[DFT-r2SCAN] Mn2SbAs [P-6m2, no. 187]: net magnetic moment μ = 1.87 Bohr magnetons per atom